Simulation summary

Compound  Space group  Case  Theory  Remark  D(E) averaged from about 0.2 eV below to about 0.2 eV above EF [states/eV per atom]
(1 1 0) Ba5Sr4Mg surface  P4/mmm, #123  12.3 Å film  DFT (PBEsol)  doubtful  1.480
Pd2Ag7  P-31m, #162  -  HSE06 hybrid DFT  doubtful  0.272